When a neutral Se-on-S antisite in W2SSe3 [P-1] (24-atom cell, from the pure elements) is calculated with optB88-vdW (remark: doubtful: it includes the strain energy of another functional's geometry), the formation energy is 0.82 eV.
When V_S^× (site 1 of 3) in monoclinic ordered WSe1.25S0.75 [Cm] (24-atom supercell, referenced to the pure elements) is calculated with PBE+D3(BJ), the formation energy is 3.64 eV.
We ran r²SCAN+rVV10 on As_P^× (site 6 of 6) in triclinic ordered Al0.625In0.125Ga0.25P0.75As0.25 [P1] (32-atom supercell, referenced to the pure elements) (remark: doubtful: it includes the strain energy of another functional's geometry) and found that its formation energy is 0.17 eV.
When V_N^× in rhombohedral Zr2CN [R-3m] (28-atom supercell, referenced to the pure elements) is calculated with PBEsol, the formation energy is 3.09 eV.
When Cd_Se^× (site 1 of 2) in monoclinic ordered CdS0.6Se0.4 [Cm] (30-atom supercell, referenced to the pure elements) is calculated with r²SCAN, the formation energy is 4.02 eV.
When F_i^× in orthorhombic PbFCl [Pmmn] (in-plane strain: -2% biaxial, plane: (100), cell size: 24 atoms, μi = μi(pure element)) is calculated with SevenNet-0 (machine-learned potential), the formation energy is -0.64 eV.
We ran MACE-MPA-0 (machine-learned potential) on Nb_Hf^× (site 1 of 3) in monoclinic Hf3NbS8 [P2/m] (24-atom supercell, referenced to the pure elements) (remark: doubtful: it includes the strain energy of another functional's geometry) and found that its formation energy is 1.82 eV.
We ran PBEsol on a neutral La vacancy in ThCr2Si2-type LaCo2P2 [I4/mmm] (25-atom cell, from the pure elements) and found that its formation energy is 3.86 eV.